Task: estimate the PBEsol result for a neutral S-on-Ag antisite in AgCrS2 [R3m] (under -2% of biaxial strain in the (0001) plane, 28-atom cell).
Answer: net magnetic moment of the simulation cell (spin only) 20 μ_B and largest local magnetic moment (spin contribution) 2.494 μ_B

Q: What does PBE+D3(BJ) give for a sheet of BiSbTe3 [C2/m] (1 layer)?
A: The conduction band minimum below the vacuum level is 4.26 eV.